triclinic TaW₂CrN₄ in P1, V_W× (site 1 of 2), 32-atom supercell / DFT-PBEsol / density of states within about 0.4 eV of the Fermi level 0.417 states/eV per atom / spin polarisation near the Fermi level 7.12 % / net spin moment of the cell 0.651 μB / largest spin moment on one atom 1.638 μB
Hf3Zr3PdSb2 in P31m, neutral Pd-on-Zr antisite, 27-atom cell / DFT-PBEsol / density of states within about 0.4 eV of the Fermi level 0.749 states/eV per atom